Computed values

Sn2S3Te (P3m1) / PBEsol+D3(BJ) / DOS near E_F (about ±0.2 eV): 0.255 states/eV per atom